According to PBE, B1 CdTe has a density of states within about 0.2 eV of the Fermi level of 0.420 states/eV per atom and a mean Fermi velocity of 5.742 10⁵ m/s.